{"compound": "AuLa", "space_group": "Cmcm", "system": "structure optimized with r2SCAN, axes chosen so that b > c > a", "method": "LAK + Boltzmann transport with a constant relaxation time", "remark": "the same calculation in r2SCAN missed its lab check on Hall coefficients for a constant mean free path; the mean Hall coefficient's sign depends on the scattering that is assumed", "initial slope dρ_H/dB of the ordinary Hall resistivity for B ∥ a at 295 K (negative if electron-like) [×10⁻¹⁰ m³/C]": -2.40, "normal Hall coefficient at 295 K (low field along b, negative for n-type conduction) [×10⁻¹⁰ m³/C]": -2.22, "ordinary Hall resistivity per unit field ρ_H/B at 295 K for weak B along c (negative for electron-like conduction) [×10⁻¹⁰ m³/C]": -1.94, "orientationally averaged weak-field ordinary Hall coefficient at 295 K [×10⁻¹⁰ m³/C]": -2.18}
{"compound": "free pair of neutral technetium and cesium atoms", "system": "lowest electronic state found, relative to the separated-atom limit", "method": "scalar-relativistic ωB97M-V", "remark": "not checked against measurements", "pair potential V(r) at r = 0.35 Å [eV]": 8862.9, "pair potential V(r) at r = 0.4 Å [eV]": 6116.2, "pair potential V(r) at r = 0.45 Å [eV]": 4414.9, "pair potential V(r) at r = 0.5 Å [eV]": 3281.4, "pair potential V(r) at r = 0.6 Å [eV]": 1873.9, "pair potential V(r) at r = 0.7 Å [eV]": 1086.3}
{"compound": "gaseous Ga(NHMe)", "system": "name: (methylamido)gallium", "method": "ωB97M-V without VV10//ωB97X-D3(BJ)", "remark": "not checked against measurements", "α_iso (static, electronic) [Å^3]": 8.82}
{"compound": "gas-phase reaction LaCl2(NiPr2) → LaCl2 + NiPr2", "method": "CCSD(T)//PBE0-D3(BJ)", "remark": "not checked against measurements", "enthalpy of bond dissociation at 298 K [kJ/mol]": 374.7}
{"compound": "gas-phase reaction TaCl4(NiPr2) → TaHCl4 + iPrN=CMe2", "method": "CCSD(T)//PBE0-D3(BJ)", "remark": "not checked against measurements; the saddle lies below the separated products", "single-step barrier height in enthalpy at 298 K [kJ/mol]": 186.4}
{"compound": "an isolated pair of neutral Si and Sn atoms", "system": "lowest electronic state found, spin-unrestricted", "method": "scalar-relativistic r2SCAN", "expectation value of S² at a separation of 0.7 Å": 0.00, "expectation value of S² at a separation of 0.8 Å": 0.00, "expectation value of S² at a separation of 0.9 Å": 0.00, "expectation value of S² at a separation of 1 Å": 0.00, "expectation value of S² at a separation of 1.1 Å": 0.00, "expectation value of S² at a separation of 1.2 Å": 0.00}
{"compound": "gallium zinc oxide (amorphous, 5 Ga per 1 Zn)", "system": "O atom (bonded to 3 Ga; 2.83 Å from the defect) at interstitial H (charge -1; as a hydroxyl; nearest metals Zn at 2.4 Å, Ga at 2.4 Å, Ga at 2.9 Å, Ga at 3.1 Å and Ga at 3.6 Å)", "method": "LAK on r2SCAN geometries", "remark": "such values missed their lab check; a learned potential made the glass; metals trap two of the electrons, and in HSE06 such forms are almost never as stable as charge +1; includes a lasting rearrangement of the glass", "oxygen-17 quadrupolar coupling C_Q [MHz]": 5.51}
{"compound": "the gas-phase reaction [AlH2(OEt)]2 → 2 AlH2(OEt)", "method": "a collision-limit estimate on CCSD(T)//PBE0-D3(BJ)", "remark": "not checked against measurements", "log10 of an upper bound on the high-pressure rate constant in s⁻¹ at 200 °C": -7.7, "log10 of an upper bound on the high-pressure rate constant in s⁻¹ at 300 °C": -2.8, "log10 of an upper bound on the high-pressure rate constant in s⁻¹ at 400 °C": 0.6}
{"compound": "fluorinated wurtzite ZnO(10-10), with 11.9 F per nm²", "system": "reaction Zn* + 2 F* + C2H6(g) → Zn vacancy + ZnF(C2H5)(g) + HF(g) at a top Zn atom (originally bonded to 4 F and 1 O), 1.34 nm² cell", "method": "r2SCAN+rVV10", "remark": "this method missed its lab check on which materials etch; the surface is metastable, as it has a lower form", "total reaction energy per atom removed [eV]": 3.48}
{"compound": "Sb_Al in RuAl(100) (Al termination, depth 5.8 Å)", "method": "rev-vdW-DF2", "Sb height above the topmost atoms of the clean surface [Å]": -5.76, "Sb displacement from the ideal lattice site [Å]": 0.04, "nearest Sb–Ru separation [Å]": 2.62, "nearest Sb–Al separation [Å]": 3.02, "Bader net atomic charge Q(Sb) [e]": 0.49, "largest host-lattice atomic displacement u_max [Å]": 0.10}
{"compound": "SiClCH₃(ads) → CH₃(ads) + SiCl(ads) on IrSi(011) with Si termination, axes b < a < c", "method": "RPBE//rev-vdW-DF2", "forward barrier E_a,fwd, referenced to the adsorbed reactant [eV]": 0.95}
{"compound": "free pair of neutral carbon and titanium atoms", "system": "lowest electronic state found, relative to the separated-atom limit", "method": "scalar-relativistic ωB97M-V", "remark": "not checked against measurements", "pair potential V(r) at r = 0.35 Å [eV]": 843.7, "pair potential V(r) at r = 0.4 Å [eV]": 608.3, "pair potential V(r) at r = 0.45 Å [eV]": 452.8, "pair potential V(r) at r = 0.5 Å [eV]": 342.2, "pair potential V(r) at r = 0.6 Å [eV]": 193.4, "pair potential V(r) at r = 0.7 Å [eV]": 106.6}
{"compound": "hydrogenated amorphous carbon (a-C:H) with 36% H (modelled as C96H54)", "system": "reaction C=C + H2O → C(OH)-CH of one molecule with one C=C bond, at one 1.34 Å bond picked as typical, with the attacked C bonded to 1 H and 2 C, and the double bond's other C to 3 C at angles of 117° and 126° to the bond", "method": "r2SCAN+rVV10", "remark": "not checked against measurements; the glass is a bond-switching model", "ΔE(free molecule + empty glass → pre-reaction complex) [eV]": 0.26}
{"compound": "clean (0001) facet of Ru", "system": "reaction [C4H10O3P]* + MoCl5 → Cl* + [C4H10O3P]MoCl4* at a full inhibitor layer of butylphosphonic acid (bound by BuPO3H2 → PC4H10O3* + ½ H2; 5.7 per nm²), less one molecule per cell,, 1.57 nm² supercell", "method": "optB88-vdW//r2SCAN+rVV10", "remark": "not checked against measurements; includes a rearrangement of the surface; the reference layer relaxed to a lower form; the top may be a constrained point on the way into the layer", "apparent activation energy relative to the separated reactants [eV]": -0.72}
{"compound": "Pd3Si", "space_group": "Pnma", "system": "r2SCAN structure, axes c < a < b", "method": "PBEsol + Boltzmann transport with a constant mean free path", "remark": "the same calculation in r2SCAN missed its lab check", "initial slope dρ_H/dB of the ordinary Hall resistivity for B ∥ a at 295 K (negative if electron-like) [×10⁻¹⁰ m³/C]": 9.79, "normal Hall coefficient at 295 K (low field along b, negative for n-type conduction) [×10⁻¹⁰ m³/C]": -10.5, "ordinary Hall resistivity per unit field ρ_H/B at 295 K for weak B along c (negative for electron-like conduction) [×10⁻¹⁰ m³/C]": 5.45, "orientationally averaged weak-field ordinary Hall coefficient at 295 K [×10⁻¹⁰ m³/C]": 1.59}
{"compound": "gas-phase reaction Si(NMe2)3(NEtMe) → Si(NMe2)2(NEtMe) + NMe2", "method": "PBE0-D3(BJ)", "d(Si-N) to the leaving ligand in the reactant [Å]": 1.721, "total Wiberg-Mayer bond order to the leaving ligand": 0.81, "relaxed stretching force constant of the bond being broken [N/m]": 413, "total Bader charge of the departing ligand in the reactant complex [e]": -0.79, "D_e (frozen fragment geometries) [kJ/mol]": 415}
{"compound": "hydroxylated hexagonal La2O3(0001), with 10.0 OH per nm²", "system": "HfCl4 adsorbed, 1.20 nm² cell, gas at 10 Pa", "method": "transition-state theory on rev-vdW-DF2//r2SCAN+rVV10", "remark": "not checked against measurements; includes a rearrangement of the surface; the slab has a lower form; the surface has many forms, and lower ones may exist", "lg θ_eq for molecular adsorption at 250 °C, with no reactions considered": 0.0}
{"compound": "CoSi₂", "space_group": "Fm3̄m", "system": "random distribution of interstitial hydrogen, concentration of 5.8 per 100 host sites", "method": "PBEsol", "typical H–H nearest-neighbor distance [Å]": 3.38, "typical d_NN(H→Co) [Å]": 1.47, "typical d_NN(H→Si) [Å]": 1.95, "typical Co–Co nearest-neighbor distance [Å]": 3.71, "typical d_NN(Co→Si) [Å]": 2.29, "typical Si–Si nearest-neighbor distance [Å]": 2.61}
{"compound": "clean (110) facet of W", "system": "inhibitor layer of (3-aminopropyl)triethoxysilane (bound by APTES → SiC7H18NO2* + C2H5O*), 1.48 nm² supercell", "method": "r2SCAN+rVV10", "remark": "this method missed its lab check on layers' densities and losses", "saturation density of molecules, until sites are exhausted or further molecules bind over 2.2 eV more weakly than the first [molecules per nm²]": 1.3}
{"compound": "NH₂- and NH-covered beta-phase Si₃N₄(0001) (6.0 and 6.0 per nm², respectively)", "system": "Ti atom (bonded to 4 O, and to N of the surface) of intact adsorbed Ti(OiPr)4, adsorption density 0.67 nm⁻²", "method": "r2SCAN on r2SCAN+rVV10 geometries", "remark": "less sure, as electrons probably drifted into a level that the hole pulls down", "QTAIM charge of Ti in the presence of the core hole, including the hole's charge [e]": 2.03, "adsorbate Bader electron gain in the core-hole state (overstates charge transfer)": 0.17}
{"compound": "gas-phase reaction SbH2(OtBu) → SbH2 + OtBu", "method": "r2SCAN-D4//PBE0-D3(BJ)", "remark": "not checked against measurements", "enthalpy of bond dissociation at 298 K [kJ/mol]": 248.3}
{"compound": "gas-phase reaction Ti(N(CH3)2)3Cp → Ti(CH3NCH2)(N(CH3)2)Cp + HN(CH3)2", "method": "PBE0-D3(BJ)", "ν‡ (magnitude of the imaginary frequency) [cm⁻¹]": 1425, "length of the breaking C-H bond in the transition state [Å]": 1.446, "length of the breaking Ti-N bond in the transition state [Å]": 2.131, "TS N···H distance (bond formation) [Å]": 1.307}
{"compound": "gas-phase reaction TeH(CF3) → Te + CHF3", "method": "PBE0-D3(BJ)", "remark": "not checked against measurements; spin-orbit coupling is treated only roughly", "ΔrH(298 K) [kJ/mol]": 51.0, "ΔrS(298 K, 1 bar) [J/(mol K)]": 109}
{"compound": "an O vacancy in amorphous In-Ga-Zn oxide (In:Ga:Zn = 5:1:3)", "system": "mean over sites", "method": "HSE06", "remark": "a learned potential made the glass; probably too shallow; leaves out levels buried in the valence band, so may be too shallow; some of its traps are shallow in r2SCAN, and may ionise in a larger cell", "occupied KS defect level relative to the CBM, charge state 0 [eV]": -0.97}
{"compound": "gas-phase ion-pair formation e⁻ + Mg(NMe2)2 → Mg(NMe2)⁺ + NMe2⁻ + e⁻", "method": "ωB97M-V//ωB97X-D3(BJ)", "remark": "not checked against measurements; a ground state's spin is unsure", "thermochemical threshold at 0 K [eV]": 9.29}
{"compound": "C54-TiSi₂(111), Si-terminated: cyclo[CCHCHCHCHCH]* → cyclo[CCCHCHCHCH]* + H*", "method": "r2SCAN+rVV10//rev-vdW-DF2", "remark": "not checked against measurements", "energy change of the surface reaction, each species adsorbed on its own [eV]": -0.10}
{"compound": "diamond cubic Si", "space_group": "Fd3̄m", "system": "complex formed by substitutional Al and a H interstitial, defect charge 0, Cs point symmetry", "method": "HSE06 at r2SCAN's lattice", "H–Si bond length at the defect (64-site supercell, single k-point) [Å]": 1.523, "Al–H bond length at the defect (64-site supercell, single k-point) [Å]": 1.699}
{"compound": "gaseous SiPhCl3⁺", "system": "doublet, cation of: trichloro(phenyl)silane", "method": "ωB97X-D3(BJ)", "zero-point energy [eV]": 2.589}
{"compound": "interstitial O in non-crystalline Ga-Zn oxide of metal ratio Ga:Zn = 1:2", "system": "peroxide dumbbell when relaxed at charge 0, O–Ga 1.89 Å and O–Zn 2.03 Å at one end, O–Zn 2.05/2.23/2.24 Å at the other, ε_F at CBM, vs. ½O₂", "method": "HISS", "remark": "a learned potential made the glass; not checked against measurements, and a related check on crystals missed; one site in one model", "charged-state formation energy (q = 0) [eV]": 0.64, "charged-state formation energy (q = -2) [eV]": -2.98}
{"compound": "the reaction C2H5* → C2H4* + H* on Co/Si-terminated CoSi(100) precovered with 15.4 Si per nm²", "system": "1.17 nm² cell", "method": "RPBE//rev-vdW-DF2", "remark": "not checked against measurements; the surface itself rearranges; the layer rearranges into a higher form than its reference, and a lower one may exist", "energy change of the surface reaction, each species adsorbed on its own [eV]": 0.02}
{"compound": "second transition state (TS2) for breaking the Si-N bond of the Si3N4 model cluster Si(NHSiH₃)₂(OH)-NHSiH₃ with H₂SO₄ in water", "system": "3 further explicit waters, etchant at 1 mol/L, its parts already together, associative path; at this point: H transfer", "method": "B3LYP-D4/C-PCM", "Si–N distance to the leaving group [Å]": 2.017, "magnitude of the imaginary wavenumber [cm⁻¹]": 960}
{"compound": "1L-MoSe₂ on 1L-WSe₂ (antiparallel, AbA CbC)", "system": "stacking labeled bottom to top, anions in uppercase, strained to a common lattice constant, applied out-of-plane field D/ε0, positive upward, fixed atomic positions", "method": "r2SCAN+rVV10", "remark": "not checked against measurements", "energy relative to AbA BaB stacking at -2 V/nm [meV per unit cell]": 21.45, "energy relative to AbA BaB stacking at -1 V/nm [meV per unit cell]": 21.45, "energy relative to AbA BaB stacking at -0.4 V/nm [meV per unit cell]": 21.45, "energy relative to AbA BaB stacking at 0 V/nm [meV per unit cell]": 21.45, "energy relative to AbA BaB stacking at 0.4 V/nm [meV per unit cell]": 21.44, "energy relative to AbA BaB stacking at 1 V/nm [meV per unit cell]": 21.44}